First-principles data

Within r2SCAN meta-GGA, a regular Si-N bond near the interface of nitrided SiO2 on Si(001) (1.5 Å into the amorphous SiO2 from interface 1, total charge 0, reaction: Si-N + H2O → Si-OH + H-N) (remark: one path at one site in one model; only H's modes are counted, with one too many at the saddle; not checked against measurements) is found to have a zero-point energy correction to the forward activation energy, with hydrogen of -0.068 eV, a ZPE correction to the forward barrier (D) of -0.048 eV, a ZPE correction to the reverse activation energy (H) of -0.044 eV, a ΔE_ZPE,rev (D) of -0.031 eV, a zero-point energy contribution to ΔE of reaction, with hydrogen of -0.025 eV and a ZPE(final state) − ZPE(initial state), D isotope of -0.018 eV.
Within r2SCAN meta-GGA, a C DB (C3≡C•, central C on a top-layer Si site) near the SiO2/4H-SiC interface (polar faces, model 4) (0.9 Å into the 4H-SiC from interface 1, the Si face, (0001), of 4H-SiC against SiO2, total charge 0, reaction: C-H → bare C + H on a nearby anion) (remark: one path at one site in one model; the products have a lower arrangement; only H's modes are counted, with one too many at the saddle; the same calculation in HSE06 missed its lab check) is found to have a zero-point energy correction to the forward activation energy, with hydrogen of -0.074 eV, a ZPE correction to the forward barrier (D) of -0.052 eV, a ZPE correction to the reverse activation energy (H) of -0.056 eV, a ΔE_ZPE,rev (D) of -0.039 eV, a zero-point energy contribution to ΔE of reaction, with hydrogen of -0.018 eV and a ZPE(final state) − ZPE(initial state), D isotope of -0.013 eV.